Compound & Theory & Lowest q = 0 optical phonon frequency ν$_{opt}$ (minus sign if imaginary) [cm-1] \\
\hline
Cu3Au-type Pt$_3$Pb & WC & 76.73 \\